* Cr2AlC (11-20) surface [R-3m, No. 166], 5.6 Å film: DFT-PBEsol calculated band gap 0.0 eV [experiment: bulk Cr2AlC (MAX phase, P63/mmc): band gap = 0 eV (a metal, no gap)]